DFT results

- monoclinic CsRbGeSeS2 (C2/m): r²SCAN+rVV10 conduction-band effective mass 18° off the bc-plane normal 0.94 m₀, electron effective mass along b 1.5 m₀, electron effective mass at 18° from the c axis 3.5 m₀
- triclinic V3OF11 (P1): r²SCAN+U+rVV10 electron effective mass along b 3.9 m₀